First-principles data

Crystal, Space group, System, Method, Remark, Result
Pt(111) (clean surface), -, "reaction [C4H9S]* + MoO2Cl2 → Cl* + [C4H9S]MoO2Cl at a full inhibitor layer of butanethiol (bound by BuSH → C4H9S* + ½ H2; 5.4 per nm²), less one molecule per cell,, simulation cell cross-section 1.67 nm²", optB88-vdW//r2SCAN+rVV10, "not checked against measurements; from a constrained structure, not a true saddle; the products lie above the transition state; the top may be a constrained point on the way into the layer", transition-state energy referenced to the reactants at infinite separation -0.27 eV
aqueous [Cu(NH2OH)2]⁺, -, "linear, singlet, ligand bound by 2 amine N, protonated at O on N ×2; ligand, in any protonation state: hydroxylamine", ωB97M-V/SMD//B3LYP-D4 with 12 explicit outer waters, -, total IAO charge on the outer water molecules 0.14 e
"In-Ga-Zn oxide (amorphous, 1:4:1 metal atomic ratio)", -, "Ga atom (neighbours O at 1.88, 1.95, 1.96 and 2.17 Å; H at 1.58 Å; nearest metal Ga at 3.06 Å; 1.58 Å from the defect) at an O vacancy holding one H (charge +1; as H on metal; the missing O was bonded to 1 In and 2 Ga; nearest metals Ga at 1.9 Å, In at 2.5 Å, Ga at 2.9 Å, Ga at 2.9 Å and Ga at 3.3 Å)", LAK on r2SCAN geometries, such values missed their lab check; a learned potential made the glass, gallium-71 quadrupolar coupling C_Q -20.3 MHz; quadrupolar asymmetry parameter ηQ 0.89
C, Fd-3m, "substitutional Na impurity, RTA at 300 K, q = +1, S = 2/2, n_def = 1×10²⁰ cm⁻³, without phonon–carrier scattering", HSE06 (partly with r2SCAN force constants) + T-matrix and Boltzmann transport, "the same calculation in r2SCAN missed its lab check on dopants that give free carriers; leaves out scattering by the defect's spin or reorientation; rough, as its spin state depends on the k-points", frequency below which phonons carry 50% of the heat 8.4 THz; phonon mean free path (MFP) at which cumulative κ reaches 50% of the total 330 nm
amorphous InGaZnO4 quenched at 270 K/ps, -, "In atom (neighbours O at 2.11, 2.15, 2.18, 2.29 and 2.55 Å; nearest metal In at 2.83 Å; 4.73 Å from the defect) with the most spin in its sphere at an O vacancy holding one H (charge 0; as H on metal; the missing O was bonded to 1 In, 1 Ga and 1 Zn; nearest metals Zn at 1.4 Å, Ga at 2.0 Å, In at 3.0 Å, In at 3.2 Å and Ga at 3.3 Å)", HSE06 on r2SCAN geometries, a learned potential made the glass; it may ionize in a larger cell; this form is never the stable one in HSE06, s-projected atomic spin population (PAW sphere) 0.119 electrons; l = 1 projected spin population in the atom's PAW augmentation sphere 0.066 electrons; nd↑ − nd↓ in the atom's PAW sphere 0.011 electrons
gaseous BiMe2(CF3), -, -, PBE0-D3(BJ), -, "electric dipole moment 3.06 D; energy of the highest-lying occupied molecular orbital -7.31 eV; calculated HOMO/LUMO gap, ΔEH-L 6.54 eV; zero-point vibrational energy (ZPVE) 224.0 kJ/mol; absolute entropy at 298 K (standard state) 426 J/(mol K); strongest IR band position (harmonic) 1114 cm⁻¹"
"RhAl (CsCl prototype), Σ5 (310)[001] symmetric tilt GB, Ta on Rh site", -, "solute at the most compressed Rh site of the GB, 1 atom per 0.84 nm²", r2SCAN, not checked against measurements, energy of the segregated solute minus that of the solute on a substitutional site in bulk RhAl -0.15 eV
H⁻ production by DEA to gas-phase SnHCl2 with SnCl2 as the neutral fragment, -, -, ωB97M-V//ωB97X-D3(BJ), not checked against measurements, thermodynamic threshold energy at 0 K 0.28 eV
"In-Ga-Zn oxide (amorphous, 3:1:2 metal atomic ratio)", -, O vacancy holding one H (charge +1), r2SCAN, "not checked against measurements; a learned potential made the glass; without the cell's charged background, about 0.2 eV higher per unit of positive charge; with the core hole its sign may differ; some sites aren't minima in HSE06; some sites include a lasting rearrangement of the glass", "initial-state O 1s core-level shift (CLS) in binding energy versus the same atoms in the pristine host, averaged first over O within a 4 Å radius of the defect and then over 19 defect sites 0.07 eV; initial-state O 1s binding energy shift (averaged over O atoms within 4 Å of the defect, relative to the same atoms in the defect-free structure, minimum of 19 sites) -0.20 eV; initial-state O 1s binding energy shift (averaged over O atoms within 4 Å of the defect, relative to the same atoms in the defect-free structure, maximum of 19 sites) 0.23 eV"
a-InGaO (In:Ga = 1:2), -, "O atom (bonded to 1 In and 3 Ga; 2.47 Å from the defect) at an O vacancy (charge 0; the missing O was bonded to 1 In and 3 Ga; nearest metals In at 1.8 Å, Ga at 1.9 Å, Ga at 2.3 Å, Ga at 2.3 Å and Ga at 3.2 Å)", r2SCAN, such values missed their lab check; a learned potential made the glass, C_Q (e²qQ/h) of ¹⁷O 2.77 MHz; quadrupolar asymmetry parameter ηQ 0.37
gas-phase reaction ZrI4 + H2S → ZrI3(SH) + HI, -, -, PBE0-D3(BJ), not checked against measurements; the saddle lies below the separated products; the barrier from the reactants' complex may be much higher, "one-step activation enthalpy at 298 K relative to the separated reactants 48.9 kJ/mol; entropic term ΔS‡ of the one-step barrier at 298 K and 1 bar, measured from separated reactants -131 J/(mol K)"
"a-SiOₓ (x = 1.5, Si44O66 model)", -, "one H2O molecule, guest stationary in the most stable position of one cell, its centre 2.77 Å from the nearest atom of the empty glass, nearest guest–host pair H–O at 1.92 Å", r2SCAN+rVV10, the glass is a bond-switching model, "ω_harm of the guest (highest mode, fixed host) 3820 cm⁻¹; 2nd highest guest harmonic frequency in the frozen-host approximation 3680 cm⁻¹; harmonic wavenumber ν̃ of the 3rd highest guest mode in a rigid glass matrix 1570 cm⁻¹; 4th highest harmonic frequency of the guest (host atoms fixed) 510 cm⁻¹; 5th highest harmonic frequency of the guest (host atoms fixed) 390 cm⁻¹; 6th highest harmonic frequency of the guest (host atoms fixed) 300 cm⁻¹"
SiCl4/NiAl(110) adsorption system with a bare substrate, -, "molecular adsorption, coverage 1.08 nm⁻²", rev-vdW-DF2, "the same calculation in r2SCAN+rVV10 missed its lab check; at best metastable, as a reacted form is lower in r2SCAN+rVV10", adsorption energy (negative if bound) -0.35 eV
ZB GaAs, -, "Y–vacancy pair moving on the Ga sublattice, path: the lowest for long-range travel, charge -3", HSE06, -, diffusion energy barrier 2.32 eV
"hydroxylated bixbyite In2O3(111) [3.4 bridging OH nm⁻², 1.1 OH nm⁻² → Br]", -, "reaction OH(surface) + HBr(g) → Br(surface) + H2O(g), 1.78 nm^2 surface supercell", r2SCAN+rVV10, not checked against measurements, average reaction energy from zero to this coverage -1.27 eV; mean differential reaction energy over the coverage step from 0.6 per nm² to this coverage -1.25 eV
amorphous In-Ga-Zn oxide (In:Ga:Zn = 2:1:1), -, "Ga atom (bonded to 4 O; 3.85 Å from the defect) at an O vacancy (charge 0; the missing O was bonded to 3 In and 1 Zn; nearest metals In at 1.8 Å, In at 2.0 Å, Zn at 2.1 Å, In at 2.6 Å and Ga at 3.3 Å)", r2SCAN, not checked against measurements; a learned potential made the glass; with the core hole its sign may differ, Ga 1s XPS binding energy shift (initial-state approximation) referenced to the mean of all Ga sites in the defect-free film -0.11 eV; defect-induced initial-state shift in the Ga 1s binding energy of the same atom 0.00 eV
isolated neutral S–S diatomic system, -, "different orbitals for different spins, lowest state found", scalar-relativistic LDA, unlike r2SCAN's, number of spin-up minus spin-down electrons with the atoms 0.4 Å apart 2; number of spin-up minus spin-down electrons with the atoms 0.45 Å apart 2; number of spin-up minus spin-down electrons with the atoms 0.5 Å apart 2; number of spin-up minus spin-down electrons with the atoms 0.6 Å apart 2; number of spin-up minus spin-down electrons with the atoms 0.7 Å apart 2
Al_i in a-C:H with 36 at.% H, -, "net charge 0, mean of per-cell minimum-energy sites", PBEsol on r2SCAN geometries, not checked against measurements; the glass is a bond-switching model; the glass settled further in some cells; charge or spin leaves the guest in some cells; an electronic state is unsure, solution energy referenced to bulk Al 1.31 eV; insertion energy relative to an isolated Al atom -2.50 eV
densified non-crystalline SiO2, -, one triplet O2 molecule, r2SCAN on r2SCAN+rVV10 geometries, not checked against measurements; the glass is a bond-switching model; the search can miss sites where the gas takes an electron or reacts; in some cells a lower path may be missing, "median permeation barrier over 5 cells (highest point on the lowest-barrier path through the glass, relative to the free gas) 1.80 eV; median Ea for diffusion (highest transition state on the easiest route through the glass vs. the most stable site, n = 5 cells) 1.65 eV"
neutral Si–O bond hydrolysis in Si(OSiH3)(OH)2–OSiH3 (SiO2 cluster model) in water, -, "pure water, 3 explicit water molecules added, via the associative pathway", LC-ωPBE-D3(BJ)/SMD//B3LYP-D4, this method missed its lab check; the change with temperature is unreliable, "log10 k (Eyring, per bond, k in s⁻¹, 80 °C, pure water) -2.1; log10 k (Eyring, per bond, k in s⁻¹, 160 °C, pure water) -1.2"
Cu_i in amorphous MgAl2O4, -, "total charge +1, EF halfway between the band edges, sample mean over cells with the metal at each cell's lowest-energy site", r2SCAN+rVV10 on r2SCAN geometries, not checked against measurements; a learned potential made the glass, solution energy referenced to bulk Cu 1.24 eV; insertion energy relative to an isolated Cu atom -2.89 eV
α-Al2O3(0001) slab with a fluorinated surface holding 10.2 F per nm², -, "reaction Al* + 3 F* + HBr(g) → Al vacancy + AlF2Br(g) + HF(g) at a top Al atom (originally bonded to 3 F and 3 O), surface: rebuilt, cell area: 1.37 nm²", ωB97M-V//r2SCAN+rVV10, "r2SCAN+rVV10 missed its lab check on which materials etch; the starting site has a lower form; the surface has many rebuilt forms, and lower ones may exist", total reaction energy per atom removed 4.79 eV
interstitial oxygen in amorphous indium gallium zinc oxide (In:Ga:Zn = 10:1:1), -, "at a site where it relaxes in charge state 0 to a peroxide ion, with O–In bonds of 2.18 and 2.26 Å on one O and 2.16 and 2.22 Å on the other", HSE06 (relaxed in HSE06), "a learned potential made the glass; not checked against measurements, and a related check on crystals missed; one site in one model", transition level ε(-/0) measured down from the CBM 0.20 eV; transition level ε(2-/-) measured down from the CBM 0.85 eV; transition level ε(2-/0) measured from the VBM 1.62 eV; transition level ε(-/0) measured from the VBM 1.95 eV; transition level ε(2-/-) measured from the VBM 1.29 eV
"bare CoSi2(111), ending in a Si-Co-Si trilayer", -, "N atom (bonded to 2 Si and 2 Co of the surface) of reacted NF3 (split into N (on Co and Si) and 3 × F (on Si)), coverage 0.91 per nm²", PBEsol ΔSCF on r2SCAN+rVV10 geometries, not checked against measurements; other products may be lower, "N 1s CLS relative to N coordinated to 3 F in an isolated NF3 molecule, with the pre-adsorption surface work function added -11.86 eV"